Computed values

B3LYP-D4/C-PCM with no outer waters gives the aqueous [Au(CH2N5)2]⁻ ion (linear, singlet, ligand bound by 2 ring N; ligand, in any protonation state: 5-aminotetrazolate) a bond distance between the gold centre and the N donor in the ligand ring of 2.023 angstrom.